First-principles data

silver manganese sulfide (AgMnS2) (P-1) by r²SCAN → net magnetic moment 0.00 μB per atom
Fe8Co (I4/mmm) by r²SCAN → unscreened plasma energy of free electrons 6.19 eV, least unscreened plasma energy over polarisations 6.06 eV, lowest plasmon 7.02 eV, plasmonic quality −ε1/ε2 at 633 nm 0.05, sunlight absorbed by an opaque piece 39 %, daylight through a 10 nm film 24 %